r2SCAN gives an O-vacancy defect with NH added, near the a-HfO2/a-SiO2 heterointerface (0.3 Å into the amorphous HfO2 from interface 1) (remark: one site in one model; not checked against measurements) a NH binding energy (positive = bound) vs. the free radical, charge state +1 before and after of 4.90 eV and a NH binding energy (positive = bound) vs. the free radical, charge state 0 before and after of 6.26 eV.